Relaxed structures from a DFT study of atomic I adsorbed on Ru(0001) precovered with 1.9 (EtCp) per nm²

They can include metastable forms and reference structures, such as a clean host or a free molecule. Learned potentials proposed many of the starting structures, and made any amorphous part.

A slab (C21H27IRu100), relaxed in rev-vdW-DF2 with the first 50 atoms held:
149
Lattice="13.5531 0 0 -6.7765 11.7373 0 0 0 25" pbc="T T F"
Ru 0 1.565 6
Ru 2.711 1.565 6
Ru 5.421 1.565 6
Ru 8.132 1.565 6
Ru 10.842 1.565 6
Ru -1.355 3.912 6
Ru 1.355 3.912 6
Ru 4.066 3.912 6
Ru 6.777 3.912 6
Ru 9.487 3.912 6
Ru -2.711 6.26 6
Ru 0 6.26 6
Ru 2.711 6.26 6
Ru 5.421 6.26 6
Ru 8.132 6.26 6
Ru -4.066 8.607 6
Ru -1.355 8.607 6
Ru 1.355 8.607 6
Ru 4.066 8.607 6
Ru 6.776 8.607 6
Ru -5.421 10.955 6
Ru -2.711 10.955 6
Ru 0 10.955 6
Ru 2.711 10.955 6
Ru 5.421 10.955 6
Ru 1.355 0.782 8.138
Ru 4.066 0.782 8.138
Ru 6.777 0.782 8.138
Ru 9.487 0.782 8.138
Ru 12.198 0.782 8.138
Ru 0 3.13 8.138
Ru 2.711 3.13 8.138
Ru 5.421 3.13 8.138
Ru 8.132 3.13 8.138
Ru 10.843 3.13 8.138
Ru -1.355 5.477 8.138
Ru 1.355 5.477 8.138
Ru 4.066 5.477 8.138
Ru 6.777 5.477 8.138
Ru 9.487 5.477 8.138
Ru -2.711 7.825 8.138
Ru 0 7.825 8.138
Ru 2.711 7.825 8.138
Ru 5.421 7.825 8.138
Ru 8.132 7.825 8.138
Ru -4.066 10.172 8.138
Ru -1.355 10.172 8.138
Ru 1.355 10.172 8.138
Ru 4.066 10.172 8.138
Ru 6.777 10.172 8.138
Ru 0 1.566 10.278
Ru 2.711 1.562 10.269
Ru 5.427 1.568 10.28
Ru 8.135 1.563 10.271
Ru 10.842 1.567 10.252
Ru -1.353 3.915 10.269
Ru 1.359 3.911 10.252
Ru 4.059 3.908 10.257
Ru 6.776 3.917 10.277
Ru 9.494 3.909 10.257
Ru -2.718 6.263 10.28
Ru 0.002 6.256 10.289
Ru 2.706 6.258 10.27
Ru 5.424 6.26 10.279
Ru 8.13 6.258 10.278
Ru -4.064 8.612 10.27
Ru -1.365 8.608 10.282
Ru 1.36 8.599 10.282
Ru 4.065 8.6 10.28
Ru 6.774 8.614 10.257
Ru -5.424 10.954 10.253
Ru -2.715 10.955 10.289
Ru 0.005 10.963 10.282
Ru 2.713 10.958 10.289
Ru 5.418 10.955 10.269
Ru 1.33 0.798 12.323
Ru 4.084 0.798 12.325
Ru 6.759 0.808 12.324
Ru 12.224 0.795 12.32
Ru 0.003 3.101 12.321
Ru 5.424 3.129 12.318
Ru -1.379 5.482 12.326
Ru 6.779 5.476 12.31
Ru 9.488 5.476 12.321
Ru -2.722 7.797 12.323
Ru -0.018 7.818 12.336
Ru 2.742 7.825 12.324
Ru 5.421 7.825 12.321
Ru 4.076 10.15 12.325
Ru -1.35 10.192 12.338
Ru 1.373 10.158 12.337
Ru 9.484 0.77 12.402
Ru 2.708 3.108 12.37
Ru 8.109 3.149 12.438
Ru 10.865 3.135 12.369
Ru 1.348 5.487 12.407
Ru 4.096 5.485 12.432
Ru 8.13 7.796 12.431
Ru -4.053 10.173 12.4
Ru 6.762 10.184 12.37
C 10.311 1.523 14.418
C 1.593 4.406 14.421
C -5.12 10.507 14.419
C 8.922 1.137 14.493
C 8.127 2.384 14.523
C 10.443 2.996 14.487
C 2.799 3.548 14.487
C 9.043 3.496 14.488
C 3.936 4.504 14.485
C 1.962 5.8 14.493
C 3.44 5.856 14.521
C 8.785 8.185 14.52
C 7.364 8.42 14.488
C -4.088 9.498 14.49
C 7.094 9.881 14.488
H 3.993 0.871 14.6
H -1.399 5.378 14.601
I 0.002 9.389 14.623
H 4.174 10.181 14.599
H 11.119 0.886 14.788
H 0.637 4.032 14.798
H -4.973 11.524 14.79
H 4.916 4.229 14.886
H 8.787 4.478 14.894
H 6.644 7.703 14.892
H 8.584 0.215 14.967
H 7.139 2.432 14.984
H 1.338 6.559 14.967
H 3.982 6.683 14.981
H 9.239 7.305 14.977
H -3.121 9.669 14.965
H 1.806 1.871 15.358
H -1.161 2.983 15.356
H 6.132 11.575 15.36
C 3.924 1.461 15.543
C 2.749 2.427 15.513
C 11.437 3.517 15.512
C -1.874 5.019 15.543
C 4.721 9.943 15.541
C 6.144 10.48 15.514
H 4.887 1.98 15.665
H -2.807 5.589 15.665
H 4.691 8.849 15.658
H 3.822 0.735 16.365
H -1.196 5.297 16.366
H 4.143 10.39 16.365
H 2.661 2.9 16.515
H 11.074 3.203 16.514
H 6.596 10.319 16.515

A slab (C21H27IRu100), relaxed in rev-vdW-DF2 with the first 50 atoms held:
149
Lattice="13.5531 0 0 -6.7765 11.7373 0 0 0 25" pbc="T T F"
Ru 0 1.565 6
Ru 2.711 1.565 6
Ru 5.421 1.565 6
Ru 8.132 1.565 6
Ru 10.842 1.565 6
Ru -1.355 3.912 6
Ru 1.355 3.912 6
Ru 4.066 3.912 6
Ru 6.777 3.912 6
Ru 9.487 3.912 6
Ru -2.711 6.26 6
Ru 0 6.26 6
Ru 2.711 6.26 6
Ru 5.421 6.26 6
Ru 8.132 6.26 6
Ru -4.066 8.607 6
Ru -1.355 8.607 6
Ru 1.355 8.607 6
Ru 4.066 8.607 6
Ru 6.776 8.607 6
Ru -5.421 10.955 6
Ru -2.711 10.955 6
Ru 0 10.955 6
Ru 2.711 10.955 6
Ru 5.421 10.955 6
Ru 1.355 0.782 8.138
Ru 4.066 0.782 8.138
Ru 6.777 0.782 8.138
Ru 9.487 0.782 8.138
Ru 12.198 0.782 8.138
Ru 0 3.13 8.138
Ru 2.711 3.13 8.138
Ru 5.421 3.13 8.138
Ru 8.132 3.13 8.138
Ru 10.843 3.13 8.138
Ru -1.355 5.477 8.138
Ru 1.355 5.477 8.138
Ru 4.066 5.477 8.138
Ru 6.777 5.477 8.138
Ru 9.487 5.477 8.138
Ru -2.711 7.825 8.138
Ru 0 7.825 8.138
Ru 2.711 7.825 8.138
Ru 5.421 7.825 8.138
Ru 8.132 7.825 8.138
Ru -4.066 10.172 8.138
Ru -1.355 10.172 8.138
Ru 1.355 10.172 8.138
Ru 4.066 10.172 8.138
Ru 6.777 10.172 8.138
Ru 0.002 1.568 10.267
Ru 2.71 1.566 10.274
Ru 5.419 1.573 10.264
Ru 8.134 1.57 10.26
Ru 10.837 1.566 10.265
Ru -1.357 3.921 10.284
Ru 1.36 3.911 10.255
Ru 4.059 3.909 10.289
Ru 6.781 3.915 10.285
Ru 9.474 3.909 10.285
Ru -2.724 6.26 10.288
Ru -0.004 6.263 10.269
Ru 2.709 6.257 10.264
Ru 5.428 6.264 10.286
Ru 8.133 6.252 10.257
Ru -4.067 8.602 10.276
Ru -1.357 8.608 10.276
Ru 1.359 8.602 10.284
Ru 4.068 8.61 10.277
Ru 6.782 8.608 10.257
Ru -5.425 10.947 10.291
Ru 2.705 10.948 10.28
Ru -2.712 10.96 10.283
Ru 0 10.951 10.271
Ru 5.412 10.961 10.257
Ru 1.381 0.76 12.325
Ru 4.053 0.779 12.328
Ru 6.754 0.79 12.336
Ru 12.2 0.788 12.311
Ru 10.841 3.146 12.316
Ru 5.4 3.152 12.326
Ru -1.399 5.468 12.334
Ru 4.093 5.474 12.318
Ru 6.797 5.458 12.326
Ru 9.503 5.469 12.334
Ru 2.704 7.836 12.324
Ru 1.405 10.139 12.333
Ru -4.055 10.209 12.318
Ru 4.06 10.177 12.334
Ru 9.513 0.78 12.373
Ru -0.016 3.112 12.351
Ru 2.711 3.128 12.445
Ru 1.379 5.49 12.362
Ru -2.71 7.804 12.357
Ru 0.016 7.839 12.351
Ru 5.414 7.813 12.352
Ru 8.133 7.815 12.432
Ru -1.371 10.181 12.351
Ru 6.78 10.191 12.382
Ru 8.134 3.124 12.463
C 8.254 0.245 14.412
C 0.233 4.593 14.404
C 5.734 9.304 14.43
C 7.001 0.986 14.466
C 9.362 1.169 14.51
C 1.657 2.742 14.514
C 0.234 3.134 14.482
C 2.479 3.923 14.549
C 1.587 5.102 14.489
C 7.141 7.438 14.503
C 5.717 7.84 14.482
C 7.975 8.607 14.535
C 7.096 9.795 14.5
C 7.353 2.413 14.597
C 8.78 2.523 14.597
I -1.323 8.628 14.629
H 5.439 3.391 14.732
H -0.644 5.186 14.7
H 1.551 10.922 14.689
H 4.868 9.898 14.751
H 6.114 0.568 14.948
H 1.982 1.775 14.906
H 7.464 6.473 14.9
H 10.308 0.907 14.985
H 12.719 1.333 14.966
H 11.752 2.813 15.039
H 9.311 3.372 15.033
H 3.454 3.954 15.034
H 1.822 6.042 14.993
H 4.64 6.048 14.971
H -4.581 8.625 14.976
H -6.193 10.728 15.003
H 3.686 7.534 15.077
H 6.816 4.405 15.174
C -0.808 2.395 15.287
C 6.417 3.383 15.267
C 4.681 7.105 15.302
C 6.172 3.037 16.743
C -0.568 2.483 16.801
C 4.952 7.166 16.812
H 5.708 2.046 16.851
H 0.403 2.042 17.075
H -0.567 3.531 17.137
H 5.923 6.71 17.06
H 5.506 3.778 17.209
H 4.97 8.208 17.167
H 7.121 3.029 17.301
H 12.2 1.947 17.356
H 4.171 6.63 17.373

A slab (C21H27IRu100), relaxed in rev-vdW-DF2 with the first 50 atoms held:
149
Lattice="13.5531 0 0 -6.7765 11.7373 0 0 0 25" pbc="T T F"
Ru 0 1.565 6
Ru 2.711 1.565 6
Ru 5.421 1.565 6
Ru 8.132 1.565 6
Ru 10.842 1.565 6
Ru -1.355 3.912 6
Ru 1.355 3.912 6
Ru 4.066 3.912 6
Ru 6.777 3.912 6
Ru 9.487 3.912 6
Ru -2.711 6.26 6
Ru 0 6.26 6
Ru 2.711 6.26 6
Ru 5.421 6.26 6
Ru 8.132 6.26 6
Ru -4.066 8.607 6
Ru -1.355 8.607 6
Ru 1.355 8.607 6
Ru 4.066 8.607 6
Ru 6.776 8.607 6
Ru -5.421 10.955 6
Ru -2.711 10.955 6
Ru 0 10.955 6
Ru 2.711 10.955 6
Ru 5.421 10.955 6
Ru 1.355 0.782 8.138
Ru 4.066 0.782 8.138
Ru 6.777 0.782 8.138
Ru 9.487 0.782 8.138
Ru 12.198 0.782 8.138
Ru 0 3.13 8.138
Ru 2.711 3.13 8.138
Ru 5.421 3.13 8.138
Ru 8.132 3.13 8.138
Ru 10.843 3.13 8.138
Ru -1.355 5.477 8.138
Ru 1.355 5.477 8.138
Ru 4.066 5.477 8.138
Ru 6.777 5.477 8.138
Ru 9.487 5.477 8.138
Ru -2.711 7.825 8.138
Ru 0 7.825 8.138
Ru 2.711 7.825 8.138
Ru 5.421 7.825 8.138
Ru 8.132 7.825 8.138
Ru -4.066 10.172 8.138
Ru -1.355 10.172 8.138
Ru 1.355 10.172 8.138
Ru 4.066 10.172 8.138
Ru 6.777 10.172 8.138
Ru 0.008 1.558 10.279
Ru 2.708 1.562 10.268
Ru 5.42 1.572 10.282
Ru 8.128 1.557 10.283
Ru 10.846 1.563 10.263
Ru -1.352 3.913 10.265
Ru 1.356 3.918 10.261
Ru 4.064 3.917 10.268
Ru 6.774 3.92 10.278
Ru 9.485 3.91 10.27
Ru -2.707 6.267 10.283
Ru 0.01 6.26 10.277
Ru 2.708 6.26 10.284
Ru 5.433 6.255 10.294
Ru 8.128 6.258 10.259
Ru -4.061 8.611 10.268
Ru -1.346 8.607 10.283
Ru 1.356 8.605 10.259
Ru 4.067 8.616 10.289
Ru 6.776 8.604 10.265
Ru 5.416 10.947 10.276
Ru -5.424 10.95 10.282
Ru -2.712 10.954 10.276
Ru -0.006 10.958 10.269
Ru 2.712 10.95 10.265
Ru 1.321 0.755 12.324
Ru 6.758 0.806 12.319
Ru 9.5 0.795 12.346
Ru 12.215 0.775 12.325
Ru 5.423 3.125 12.324
Ru 8.117 3.102 12.33
Ru 10.85 3.132 12.309
Ru -1.349 5.492 12.318
Ru 4.086 5.5 12.325
Ru 9.505 5.451 12.336
Ru -2.665 7.813 12.332
Ru -0.008 7.818 12.328
Ru 2.712 7.805 12.318
Ru 5.395 7.83 12.322
Ru -4.081 10.187 12.349
Ru 6.78 10.172 12.326
Ru 4.083 0.791 12.352
Ru -0.021 3.127 12.369
Ru 2.729 3.147 12.352
Ru 6.781 5.485 12.446
Ru 8.115 7.834 12.369
Ru -1.365 10.151 12.354
Ru 1.352 10.16 12.397
Ru 4.063 10.164 12.44
Ru 1.36 5.479 12.463
C 1.17 2.659 14.424
C 9.234 6.993 14.4
C 9.457 0.392 14.464
H 12.377 0.782 14.532
H 7.923 2.911 14.528
C 2.401 3.441 14.468
C 0.032 3.549 14.503
C 9.263 5.538 14.47
C 7.864 7.445 14.499
C 1.902 9.894 14.528
C 1.487 11.271 14.452
C 0.568 4.922 14.565
C 2.002 4.866 14.581
C 7.873 5.083 14.612
C 7.021 6.232 14.601
C 3.381 9.883 14.59
I -2.751 10.979 14.634
C 3.845 11.238 14.59
H 1.136 1.604 14.719
H 5.472 3.569 14.717
H -3.461 7.616 14.686
H 6.465 10.136 14.696
H 0.506 11.621 14.784
H 3.894 5.839 14.896
H 9.451 1.338 15.014
H 3.275 3.057 15.001
H -0.917 3.272 14.967
H 10.082 5.003 14.959
H -0.002 5.755 14.983
H 7.596 8.378 14.995
H 1.29 9.106 14.968
H 3.942 9.053 15.023
H 6.029 6.25 15.053
C 11.895 0.02 15.205
C 7.581 3.734 15.214
H 2.492 6.877 15.154
C 2.869 5.854 15.322
C 6.136 3.471 15.602
C 6.15 10.713 15.591
H 6.012 2.453 16
H 7.052 11.177 16.017
H 11.609 0.615 16.096
H 8.236 3.622 16.101
H 5.747 9.998 16.325
H 5.787 4.189 16.361
C 2.929 5.553 16.827
H 3.317 4.542 17.017
H 1.926 5.619 17.276
H 3.582 6.272 17.345

A slab (C21H27IRu100), relaxed in rev-vdW-DF2 with the first 50 atoms held:
149
Lattice="13.5531 0 0 -6.7765 11.7373 0 0 0 25" pbc="T T F"
Ru 0 1.565 6
Ru 2.711 1.565 6
Ru 5.421 1.565 6
Ru 8.132 1.565 6
Ru 10.842 1.565 6
Ru -1.355 3.912 6
Ru 1.355 3.912 6
Ru 4.066 3.912 6
Ru 6.777 3.912 6
Ru 9.487 3.912 6
Ru -2.711 6.26 6
Ru 0 6.26 6
Ru 2.711 6.26 6
Ru 5.421 6.26 6
Ru 8.132 6.26 6
Ru -4.066 8.607 6
Ru -1.355 8.607 6
Ru 1.355 8.607 6
Ru 4.066 8.607 6
Ru 6.776 8.607 6
Ru -5.421 10.955 6
Ru -2.711 10.955 6
Ru 0 10.955 6
Ru 2.711 10.955 6
Ru 5.421 10.955 6
Ru 1.355 0.782 8.138
Ru 4.066 0.782 8.138
Ru 6.777 0.782 8.138
Ru 9.487 0.782 8.138
Ru 12.198 0.782 8.138
Ru 0 3.13 8.138
Ru 2.711 3.13 8.138
Ru 5.421 3.13 8.138
Ru 8.132 3.13 8.138
Ru 10.843 3.13 8.138
Ru -1.355 5.477 8.138
Ru 1.355 5.477 8.138
Ru 4.066 5.477 8.138
Ru 6.777 5.477 8.138
Ru 9.487 5.477 8.138
Ru -2.711 7.825 8.138
Ru 0 7.825 8.138
Ru 2.711 7.825 8.138
Ru 5.421 7.825 8.138
Ru 8.132 7.825 8.138
Ru -4.066 10.172 8.138
Ru -1.355 10.172 8.138
Ru 1.355 10.172 8.138
Ru 4.066 10.172 8.138
Ru 6.777 10.172 8.138
Ru 2.709 6.253 10.241
Ru 0.004 1.57 10.266
Ru 2.715 1.563 10.274
Ru 5.431 1.559 10.283
Ru 8.135 1.561 10.273
Ru 10.835 1.57 10.259
Ru -1.351 3.907 10.28
Ru 1.36 3.917 10.289
Ru 4.066 3.917 10.28
Ru 6.774 3.917 10.286
Ru 9.494 3.91 10.277
Ru -2.715 6.26 10.258
Ru -0.003 6.265 10.28
Ru 5.416 6.259 10.264
Ru 8.137 6.263 10.272
Ru -4.055 8.603 10.277
Ru -1.364 8.611 10.263
Ru 1.355 8.611 10.277
Ru 4.07 8.606 10.282
Ru 6.78 8.603 10.284
Ru -5.422 10.952 10.278
Ru -2.704 10.956 10.269
Ru 0.012 10.964 10.261
Ru 2.713 10.957 10.28
Ru 5.416 10.954 10.268
Ru 1.357 0.765 12.341
Ru 4.084 0.786 12.344
Ru 6.779 0.804 12.33
Ru 12.21 0.77 12.348
Ru 5.457 3.13 12.329
Ru 8.105 3.147 12.317
Ru 0.017 3.167 12.325
Ru -1.351 5.459 12.325
Ru 1.342 5.458 12.329
Ru 6.814 5.479 12.326
Ru 9.449 5.493 12.323
Ru -0.01 7.822 12.331
Ru 8.147 7.824 12.333
Ru -4.099 10.152 12.311
Ru 1.347 10.212 12.315
Ru 4.06 10.164 12.316
Ru 6.809 10.162 12.318
Ru 2.703 3.13 12.359
Ru 10.816 3.135 12.365
Ru 4.075 5.474 12.382
Ru -2.714 7.821 12.442
Ru 2.711 7.841 12.375
Ru 5.451 7.852 12.433
Ru -1.345 10.188 12.405
Ru 9.482 0.782 12.457
C 11.976 2.082 14.428
C 2.974 6.694 14.387
C -0.359 8.003 14.448
C 10.422 0.33 14.536
C 11.863 0.639 14.482
C 10.647 2.674 14.482
C 4.24 5.943 14.5
C 5.301 6.984 14.5
C -1.742 7.491 14.548
C 3.225 8.122 14.461
C 4.698 8.292 14.502
C -0.457 9.469 14.453
C -1.842 9.853 14.53
I 2.651 1.497 14.618
C 9.673 1.558 14.577
H -1.511 5.334 14.56
C -2.638 8.609 14.574
H -0.668 2.621 14.719
H 5.506 3.309 14.666
H 2.046 6.233 14.745
H 0.361 10.113 14.79
H 12.624 0.006 14.942
H 6.287 6.792 14.927
H 5.179 9.165 14.948
H 7.867 2.642 14.979
H 10.462 3.61 15.013
H 0.442 7.51 15.005
H -3.641 8.567 15.003
H 2.546 8.811 14.968
H -2.186 10.788 14.971
H 3.264 11.133 14.956
H 7.701 0.895 15.136
H -3.11 5.929 15.065
C -2.03 6.14 15.145
C 8.386 1.736 15.346
H 3.353 4.266 15.489
C 5.485 3.95 15.575
H 6.433 4.51 15.591
C 4.273 4.865 15.57
H 5.468 3.272 16.444
H 4.219 5.386 16.55
C -1.563 6.02 16.604
H -0.473 6.142 16.688
C 8.632 1.856 16.857
H -1.825 5.033 17.014
H 9.28 2.716 17.087
H 9.121 0.952 17.249
H -2.041 6.791 17.226
H 7.683 1.994 17.397
